Computed values

1. α-cristobalite SiO2(101) with 4.9 single silanols per nm², C atom (in C4H12NOSi; bonded to 3 H and C; one of 2 alike) of the adsorbed product of the step O-SiH2(NEt2)* + N2O → O-SiH(NEt2)(OH)* + N2 (earlier: SiH2(NEt2)2 binds at O-H and loses NEt2 as HNEt2), coverage 0.61 per nm²: r2SCAN ΔSCF on r2SCAN+rVV10 geometries (remark: its lab check passed, but had no case like this; the product may have lower forms) binding energy E_b of the carbon 1s level with respect to the vacuum level of the surface without adsorbates (calibrated to one measured line) 290.24 eV
2. pristine cobalt (0001) substrate, C atom (in C2H5S; bonded to 2 H, C and S) of the adsorbed product of the step EtSH → SEt* + H* (EtSH dissociates at a bond to H), at a coverage of 1.19/nm²: r2SCAN ΔSCF on r2SCAN+rVV10 geometries (remark: its lab check passed, but had no case like this; the product may have lower forms) binding energy of the C 1s photoemission line (zero at the Fermi level, calibrated using one measured line) 284.92 eV
3. bare Rh(111), C atom (in C2H6Si; bonded to 3 H and Si; one of 2 alike) of reacted SiMe3Cl (split into C2H6Si (on Rh), CH3 (on Rh) and Cl (on Rh)), coverage 1.01 per nm²: r2SCAN ΔSCF on r2SCAN+rVV10 geometries (remark: its lab check passed, but had no case like this; other products may be lower) binding energy of the C 1s photoemission line (zero at the Fermi level, calibrated using one measured line) 283.53 eV
4. gaseous trichloro(propyl)silane (Si(nPr)Cl3), C atom (bonded to 2 H and 2 C), one molecule in free space: HSE06 ΔSCF on r2SCAN+rVV10 geometries C 1s BE (vs. E_vac, one-point calibration to experiment) 291.04 eV, ΔE_B(C 1s) relative to C bound to 4 H in CH4(g) 0.20 eV